Simulation summary

rock salt Al0.67Sc0.33N with P on 8.33% of the anion sites, fully relaxed Al32Sc16P4N44 supercell, one special quasi-random structure by r2SCAN+rVV10 -> average AIM (Bader) charge of Al 2.50 e, average AIM (Bader) charge of Sc 1.88 e, average AIM (Bader) charge of P -2.15 e, average AIM (Bader) charge of N -2.31 e
Ga1 In1 O4 Zn1 (R3m, No. 160), Na_Zn, modeled as ordered, 1 x 10^20 defects per cm^3 of charge -1, ignoring phonon scattering by free carriers, mean over all directions by PBEsol (partly with r2SCAN force constants) + T-matrix and Boltzmann transport (remark: the same calculation in r2SCAN missed its lab check on dopants that give free carriers; the defect's scattering is probably a little low; the change in the bonds probably reaches beyond the atoms calculated; the real, disordered material conducts heat much less well) -> lattice thermal conductivity at 300 K with defect scattering from force-constant changes only 20.8 W/m-K
Rh(C2H4)(CO)2* → Rh(CO)2* + C2H4* on Rh(111) by r2SCAN+rVV10//rev-vdW-DF2 (remark: the same calculation in rev-vdW-DF2 missed its lab check; DFT didn't follow the whole path; the slab's lower magnetic state isn't used) -> activation energy from the adsorbed reactant 0.70 eV
Ru(EtCp)2 adsorbed on bare Si0.5Ge0.5(100), with buckled dimers (p(2×2)), not dissociated, surface concentration 0.82E14 cm-2 by HSE06-D3//r2SCAN+rVV10 (remark: the same calculation in r2SCAN+rVV10 missed its lab check; partly dissociated, with a bond stretched by over 18%; one random arrangement of the alloy) -> E_ads (negative for stable adsorption) -1.35 eV
Hf5 Si3 (P63/mcm, No. 193), cell and coordinates from the r²SCAN meta-GGA by r2SCAN + SOC -> ρλ along the a axis at constant λ 31.1 ×10⁻¹⁶ Ω m², ρ₀λ product along c (constant mean free path approximation) 16.8 ×10⁻¹⁶ Ω m², ρλ (constant λ, from direction-averaged σ) 24.2 ×10⁻¹⁶ Ω m²
β-Si3N4 (P63/m), Si on N's site next to a vacancy of N, charge -3, spin 1/2, on the N site with 3 Si at a mean 1.74 Å and the N site with 3 Si at a mean 1.74 Å, about C1 symmetry, nucleus: Si with 4 N at 1.71 to 1.75 Å, 3.23 Å from the atom with the most spin by DD-PBE0 on HSE06 geometries (remark: the isotropic part lacks core polarization) -> isotropic part of the ²⁹Si hyperfine tensor -51.3 MHz, anisotropic ²⁹Si hyperfine constant b (A∥ = a + 2b) -2.75 MHz
methylated a-SiO2 slab modeling SiOCH, bearing 2.8 Si-CH3 groups and 1.4 OH groups per nm², reaction O-H* + Hf(MeCp)2Me2 → O-Hf(MeCp)Me2* + MeCpH (Hf(MeCp)2Me2 = dimethylbis(methylcyclopentadienyl)hafnium), surface cell area 1.45 nm² by r2SCAN+rVV10 (remark: one patch of a glass that a learned potential made; the slab may have a lower form) -> q_Bader of the reacting O atom at the transition state -1.50 e, q_Bader of the reacting H atom at the transition state 0.45 e, q_Bader of the reacting Hf atom at the transition state 2.30 e
dissociative electron capture by gaseous OsH3 to give OsH2⁻ and atomic hydrogen by r2SCAN-D4//ωB97X-D3(BJ) (remark: not checked against measurements) -> minimum energy thermochemically required for the reaction at 0 K 1.83 eV
Si-doped anatase TiO2 (2 Si replacing Ti per 8 f.u.), one SQS realization, zero-stress geometry, symmetry C2/m, undistorted anatase axes a ≤ b, monodomain at 0 K with strain held fixed by r2SCAN+rVV10 with PBEsol's Born charges and ε∞ (remark: this method missed its lab check) -> min. principal dielectric constant (static) 21.7, intermediate principal static dielectric constant 32.5, max. principal static k-value 33.6
Pca2_1 HfO2 (010) slab in vacuum (6 cation layers), polar axis: c, surface substitution: one O by 2 F, substitutions per face: 2, cell area: 26 Å² by HSE06 on r2SCAN+rVV10 geometries (remark: not checked against measurements) -> surface energy per unit area (mean of both faces, relative to the crystal and free HF and H2O at 0 K) -1.03 J m-2, E_rel w.r.t. bulk monoclinic P21/c, HF(g) and H2O(g) at 0 K -210.8 meV per cation, polymorph energy of the bulk from which the slab was cut, measured from the monoclinic (P21/c) bulk 72.4 meV per cation, total-energy change per oxygen atom of the bare film replaced by 2 F, with uptake of HF and release of H2O (exothermic if negative) -2.433 eV, absolute difference in E_vac between the top and bottom surfaces 0.00 eV, change in ionization potential relative to the bare film (from the bulk VBM, averaged over both surfaces) -0.14 eV
B located at the Σ7 (321)[-111] symmetrical tilt grain boundary in body-centred cubic Mo, best interstitial site found, one segregated atom per 0.93 nm² of boundary plane by DFT (r2SCAN) (remark: this method missed its lab check) -> solute trapping energy relative to an interstitial site in bulk Mo, negative if trapped -2.86 eV
gas-phase reaction SnH3Br → SnH2 + HBr by transition-state theory on CCSD(T)//PBE0-D3(BJ) (remark: not checked against measurements) -> common logarithm of the unimolecular rate coefficient in the high-pressure limit (s⁻¹), 200 °C -7.1, common logarithm of the unimolecular rate coefficient in the high-pressure limit (s⁻¹), 300 °C -3.4, common logarithm of the unimolecular rate coefficient in the high-pressure limit (s⁻¹), 400 °C -0.8
perovskite polymorph of SrSnO3, (001) layer biaxially strained by -2%, P21/m space group, pseudocubic a axis no longer than b by PBEsol on r2SCAN+rVV10 geometries (remark: this method missed its lab check) -> ion-clamped dielectric constant in the a direction 4.33, high-frequency relative permittivity ε_∞ in the b direction 4.33, cc component of the high-frequency dielectric tensor ε_∞ 4.42
clean Pt(111), tetrakis(dimethylamido)hafnium adsorbed on a full inhibitor layer of butanethiol (bound by BuSH → C4H9S* + ½ H2; 5.4 per nm²), supercell area 1.67 nm², p_gas = 10 Pa by transition-state theory on rev-vdW-DF2//r2SCAN+rVV10 (remark: not checked against measurements; with estimated vibrations) -> log10(θ) at adsorption-desorption equilibrium for the intact molecule, 250 °C, reactions ignored -11.1
neutral Ar atom interacting with a neutral Co atom in vacuum, lowest state found, V(r)/(Z_1Z_2e²/4πε_0r) by scalar-relativistic r2SCAN (remark: not checked against measurements) -> φ(r = 0.5 Å) 0.0668, φ(r = 0.6 Å) 0.0448, φ(r = 0.7 Å) 0.0285
bixbyite In2O3, Pt_In, 1 × 10²⁰ cm⁻³ defects in the +1 charge state on S6 indium sites, excluding phonon scattering by free carriers by PBEsol (partly with r2SCAN force constants) + T-matrix and Boltzmann transport (remark: the same calculation in r2SCAN missed its lab check on dopants that give free carriers; the defect's scattering is probably a little low) -> ⟨τ_ph-def⁻¹⟩ at 0.5 THz (IFC perturbation only) 0.022 ns⁻¹, ⟨τ_ph-def⁻¹⟩ at 1 THz (IFC perturbation only) 0.30 ns⁻¹, ⟨τ_ph-def⁻¹⟩ at 1.5 THz (IFC perturbation only) 1.3 ns⁻¹, ⟨τ_ph-def⁻¹⟩ at 2 THz (IFC perturbation only) 3.8 ns⁻¹, ⟨τ_ph-def⁻¹⟩ at 3 THz (IFC perturbation only) 25 ns⁻¹, ⟨τ_ph-def⁻¹⟩ at 4 THz (IFC perturbation only) 37 ns⁻¹
gaseous SnMe3(tBu), name: (tert-butyl)trimethyltin by ωB97M-V without VV10//ωB97X-D3(BJ) (remark: not checked against measurements) -> mean static electronic polarisability 19.3 Å^3
gas-phase reaction Ni(dmap)2 → Ni(dmap) + dmap, dmap: 1-dimethylamino-2-propoxo by a collision-limit estimate on PBE0-D3(BJ) (remark: not checked against measurements; a ground state's spin is unsure) -> log₁₀ of the upper-bound high-pressure-limit rate coefficient in s⁻¹ at 200 °C -22.8, log₁₀ of the upper-bound high-pressure-limit rate coefficient in s⁻¹ at 300 °C -14.9, log₁₀ of the upper-bound high-pressure-limit rate coefficient in s⁻¹ at 400 °C -9.3
gaseous PtO, name: platinum monoxide by binary-encounter-Bethe (BEB) theory on Hartree-Fock orbitals with an ωB97M-V threshold (remark: not checked against measurements; Hartree-Fock's electronic state may differ from DFT's) -> electron collisional ionisation rate coefficient in a Maxwellian plasma with kT_e = 2 eV 2.1e-16 m³/s, electron collisional ionisation rate coefficient in a Maxwellian plasma with kT_e = 3 eV 1.7e-15 m³/s, electron collisional ionisation rate coefficient in a Maxwellian plasma with kT_e = 5 eV 1.1e-14 m³/s, electron collisional ionisation rate coefficient in a Maxwellian plasma with kT_e = 10 eV 5.3e-14 m³/s
antipolar orthorhombic (Pbca) Hf0.5Zr0.5O2 doped with 3.12 cat.% Cd, charge-compensated by oxygen vacancies on 1.56% of the O sites, fully relaxed Zr16Hf15CdO63 supercell, one special quasi-random structure by HSE06 on r2SCAN+rVV10 geometries (remark: not checked against measurements) -> calculated band gap (counting any defect levels) 4.92 eV
wurtzite BeO (P63mc), In on Be's site, charge -1, no free-carrier scattering, 1e20 defects/cm³, 300 K, relaxation-time approximation by PBEsol (partly with r2SCAN force constants) + T-matrix and Boltzmann transport (remark: the same calculation in r2SCAN missed its lab check on dopants that give free carriers; the defect's scattering is probably a little low; from a small supercell, whose images affect the defect strongly) -> frequency below which phonons carry 50% of the heat 9.2 THz, phonon mean free path ℓ at which the normalised accumulated κ is 50% 29 nm
a single Cl adatom on Ru(0001) by transition-state theory on PBEsol with r2SCAN+rVV10's prefactor (remark: the same calculation in r2SCAN+rVV10 missed its lab check on barriers) -> k_hop per path along the easiest direction (T = 25 °C) 2.2e+08 s⁻¹, k_hop per path along the easiest direction (T = 100 °C) 1.5e+09 s⁻¹, k_hop per path along the easiest direction (T = 250 °C) 1.4e+10 s⁻¹, k_hop per path along the easiest direction (T = 400 °C) 4.9e+10 s⁻¹
the reaction C2H4* → CH2CH* + H* on Si-terminated TiSi(210) (axes b < c < a) by rev-vdW-DF2 (remark: not checked against measurements) -> ΔE_rxn (species adsorbed separately) -0.16 eV
Al1 Sb1, C_Sb by r2SCAN+rVV10 with HSE06 band edges (remark: this method missed its lab check) -> highest stable charge q 0.00 e, lowest charge state that is stable -1 e
Si(110) slab with H atoms on the remaining surface sites, gain peak (mostly the symmetric Ge-H stretch of GeH3 bonded to Si) in the infrared difference spectrum (after less before, reacting groups only, field normal to the surface, 20 cm-1 line width) of the step GeH4(g) → GeH3* + H* (at two bonded surface atoms (bare Si and bare Si)), 1.3 nm² surface cell by r2SCAN+rVV10 (remark: the product may have lower forms) -> harm. freq. 2113 cm^-1
amorphous In-Ga-Zn-O (In:Ga:Zn = 1:2:1), Ga atom (bonded to 5 O; 3.82 Å from the defect) at interstitial H (charge -1; as H on metal; nearest metals Zn at 1.6 Å, In at 2.2 Å, Ga at 2.2 Å, Ga at 3.3 Å and Zn at 3.6 Å) by LAK on r2SCAN geometries (remark: such values missed their lab check; a learned potential made the glass; usually not the lowest form at this charge; includes a lasting rearrangement of the glass; the sign means little, as η is near 1) -> ⁷¹Ga quadrupole coupling C_Q (eQV_zz/h) -21.2 MHz
neutral Ar atom interacting with a neutral Ru atom in vacuum, zero of energy at infinitely separated atoms, lowest electronic state obtained by scalar-relativistic PBE0 (remark: not checked against measurements) -> interatomic potential at 0.25 Å 8447.2 eV, interatomic potential at 0.3 Å 5602.8 eV, interatomic potential at 0.35 Å 3886.1 eV, interatomic potential at 0.4 Å 2699.3 eV, interatomic potential at 0.45 Å 1932.9 eV, interatomic potential at 0.5 Å 1424.4 eV
oxygen vacancy with incorporated hydrogen near the interface between amorphous Al2O3 and the amorphous In3GaZn2O8 beneath it, 5.2 Å deep in a-Al2O3, measured from interface 1 by HISS (remark: one site in one model; one charge is only metastable; the passivant doesn't stay bonded at the defect; includes a wider rearrangement of the stack; the same calculation in HSE06 missed its lab check) -> (+3/+1) charge transition level above the a-In3GaZn2O8 VBM 3.48 eV
amorphous In-Ga-O with In:Ga = 2:1, O atom (bonded to 3 In; 2.93 Å from the defect) at an O vacancy (charge +2; the missing O was bonded to 2 In and 1 Ga; nearest metals Ga at 1.8 Å, In at 2.5 Å, In at 2.6 Å, In at 2.9 Å and In at 3.4 Å) by DFT (r2SCAN) (remark: not checked against measurements; a learned potential made the glass; includes a lasting rearrangement of the glass; without the cell's charged background, about 0.2 eV higher per unit of positive charge; with the core hole its sign may differ) -> initial-state O 1s core-level shift (CLS) from the mean O binding energy in the defect-free film -0.10 eV, O 1s BE shift (initial state only, same atom, defective minus pristine) 0.28 eV
Hf impurity replacing Zr at the 180° DW on (110) in the polar o-phase (Pca2_1) of Hf0.5Zr0.5O2, with the tetragonal pattern reversed and the polar layers in register, cations ordered in planes that alternate along c, charge 0, defect at (0, 0.5, 0.5) of the non-polar parent's cell, one defect per 74 Å² of wall, wall moving with oxygen crossing the cation plane by PBEsol on r2SCAN+rVV10 geometries (remark: not checked against measurements; depends on the cell's width) -> easier-direction activation barrier for a domain-wall step across the defect 0.276 eV, energy barrier for the domain wall to step through the defect in the harder direction 0.276 eV, overall energy barrier for the domain wall to pass the defect, easier direction 0.276 eV, overall barrier to wall passage through the defect, higher-barrier direction 0.276 eV, domain-wall motion barrier without the defect, for the same wall area 0.256 eV
the gas-phase reaction AlHCl2 → AlCl2 + H by optB88-vdW//PBE0-D3(BJ) (remark: not checked against measurements) -> reaction enthalpy at 298 K 339.6 kJ mol⁻¹
a regular Si-Si bond near the interface of nitrided SiO2 on Si(001), 1.2 Å into the Si from interface 1, total charge 0, reaction: Si-Si + HF → Si-F + H-Si by DFT (r2SCAN) (remark: one path at one site in one model; only H's modes are counted; not checked against measurements) -> ZPE correction to the forward barrier (H) -0.163 eV, ZPE correction to the forward barrier (D) -0.115 eV, ΔE_ZPE,rev (H) -0.075 eV, zero-point contribution to the barrier of the back reaction with deuterium -0.053 eV, zero-point energy correction to the reaction energy, with hydrogen -0.088 eV, ΔE_ZPE (reaction, D) -0.062 eV